[vdW-DF-C09] rhombohedral Ru4GeC3 (R3m, no. 160) (remark: doubtful: it includes the strain energy of another functional's geometry): E_form = 0.53 eV/atom
[PET-OMAD-S (machine-learned potential)] hexagonal Pb5As3H (P63/mcm, no. 193): E_form = 0.12 eV/atom
[revPBE] orthorhombic Mg3ZnO4 (Cmmm, no. 65) (remark: doubtful: it includes the strain energy of another functional's geometry): E_form = -2.30 eV/atom
[r2SCAN meta-GGA] NaCl-type SrO: E_form = -3.01 eV/atom [experimental value: formation enthalpy -592 kJ/mol (298 K)]
[DFT (PBE)] hexagonal LiCl (P63mc, no. 186): E_form = -1.87 eV/atom [experimental value: LiCl (Fm-3m): formation enthalpy -97.7 kcal/mol, or -2.12 eV/atom (single crystal, 298 K)]
[DFT (PBE)] orthorhombic Zr2SiN4 (Imma, no. 74) (remark: doubtful: it includes the strain energy of another functional's geometry): E_form = -1.14 eV/atom
[WC] Ta2S5 (Cmmm) (remark: doubtful: it includes the strain energy of another functional's geometry): E_form = -0.67 eV/atom
[DFT (PBE)] tetragonal NbZr2SiO8 (P-4m2, no. 115): E_form = -2.69 eV/atom
[DFT (PBE)] hexagonal RuSi (P63/mmc, no. 194): E_form = -0.39 eV/atom [experimental value: RuSi (phase not stated): formation enthalpy -84.5 kJ/mol (298 K)]
[r2SCAN meta-GGA] tetragonal Ag2PdSn (P4/nmm, no. 129) (remark: doubtful: it includes the strain energy of another functional's geometry): E_form = -0.17 eV/atom
[DFT (PBE)] monoclinic Zn2SeTe (Pm, no. 6), 44% unlike-species pairs, Pm ordering (remark: doubtful: it includes the strain energy of another functional's geometry): E_form = -0.55 eV/atom
[MACE-MPA-0 (machine-learned potential)] tetragonal Cs2AuInBr6 (I4/mmm, no. 139): E_form = -1.23 eV/atom
[MACE-MPA-0 (machine-learned potential)] orthorhombic ZrSiGe2S8 (Immm, no. 71): E_form = -0.38 eV/atom
[LAK] tetragonal CaPbZr2O6 (P4/mmm, no. 123) (remark: doubtful: it includes the strain energy of another functional's geometry): E_form = -3.12 eV/atom
[DFT (PBEsol)] monoclinic Ge6SiC5 (Cm, no. 8): E_form = 0.67 eV/atom
[PBE+U] orthorhombic Tl4HgVO5 (Cmcm, no. 63): E_form = -1.18 eV/atom